Calculated properties

According to r2SCAN+rVV10, the TiAlN2(001) [rock salt (100)]/HoTl(100) interface has a W_sep of 2.12 J/m2, a shortest film–substrate distance of 2.52 Å and a Φ(TiAlN2) − Φ(HoTl) of -1.83 eV.
According to r2SCAN+rVV10, the NiAl(110)/Ta2N(10-10) interface has a W_sep of 3.33 J/m2, a shortest film–substrate distance of 2.01 Å and a Φ(NiAl) − Φ(Ta2N) of 0.65 eV.
At the r2SCAN+rVV10 level, the YGe(010)/Sb2Se3(101) interface (remark: this method failed a lab check: work of separation) shows a W_sep of 1.38 J/m2.
According to r2SCAN+rVV10, the Al(111)–MoSi2(101) interface has a W_sep of 2.47 J/m2, a work of adhesion Wad (at most 2γ_metal) of 2.06 J/m2, a θc of 0 ° and an interface spacing of 1.94 Å.
At the r2SCAN+rVV10 level, the ZrS3(001)/AlF3(01-12) interface shows a W_sep of 0.17 J/m2, a shortest film–substrate distance of 2.95 Å and an interfacial dipole energy of 0.05 eV.
According to r2SCAN+rVV10, the MgSiAs2(001)/Cu2ZnSiTe4(001) interface has a W_sep of 0.83 J/m2, a shortest film–substrate distance of 2.31 Å and an interfacial dipole energy of 1.25 eV.
At the r2SCAN+rVV10 level, the Ag(111)/Pd3P2S8(0001) interface (remark: this method failed a lab check: work of separation) shows a W_sep of 0.24 J/m2.
At the r2SCAN+rVV10 level, the Sm2O2S(01-11)/AgGaTe2(101) interface shows a W_sep of 0.45 J/m2, a shortest film–substrate distance of 1.90 Å and an interfacial dipole energy of -0.71 eV.
According to r2SCAN+rVV10, the TiGe2(111)/Pr2O2Te(102) interface (remark: this method failed a lab check: work of separation) has a W_sep of 0.64 J/m2.
According to r2SCAN+rVV10, the VRh3(100)/Co2Si(001) interface has a W_sep of 4.82 J/m2, a shortest film–substrate distance of 2.06 Å and a Φ(VRh3) − Φ(Co2Si) of 0.34 eV.
At the r2SCAN+rVV10 level, Fm-3m KI(110) on R3m GeTe(11-20) shows a W_sep of 0.23 J/m2, a shortest film–substrate distance of 3.16 Å and an interfacial dipole energy of -0.62 eV.
According to r2SCAN+rVV10, Bi(0001) on Li2CO3(001) (zabuyelite structure) (remark: this method failed a lab check: a work of adhesion's change between two substrates) has a W_sep of 0.23 J/m2 and a work of adhesion Wad (at most 2γ_metal) of 0.23 J/m2.